tetragonal Y5CuGa4 in P4/mmm by r2SCAN meta-GGA -> unscreened plasma energy of free electrons 3.23 eV, least unscreened plasma energy over polarisations 2.40 eV, lowest plasmon 13.44 eV, plasmonic quality −ε1/ε2 at 633 nm 0.09, sunlight absorbed by an opaque piece 41 %, daylight through a 10 nm film 19 %
monoclinic CuAg8Ga2 in C2/m by r2SCAN meta-GGA -> reflectance (450 nm) 69 %, reflectance (550 nm) 73 %, reflectance (633 nm) 79 %, reflectance (650 nm) 80 %
monoclinic C6H14N8O4S2 in C2/c by r²SCAN+rVV10 -> hole mass (along b) 2.6 m_e, hole mass (at 3° from the normal to the ab plane) 5.2 m_e, hole mass (at 3° from a) 33 m_e
ZrCo2B2 in I4/mmm by r2SCAN meta-GGA -> mean Bader basin volume (Zr) 11.7 Å³, mean Bader basin volume (Co) 10.5 Å³, mean Bader basin volume (B) 9.1 Å³